DFT results

Within r2SCAN, the 99Ru nuclear gamma resonance (NGR) spectrum of tetragonal Rh3RuY2Si4 (space group No. 115) is found to have an isomer shift against Ru metal (Ru) of -0.29 mm/s, a quadrupole coupling (Ru) of 0.14 mm/s, a field gradient Vzz (Ru) of 1.79 ×10²¹ V/m² and a field gradient's asymmetry (Ru) of 0.00.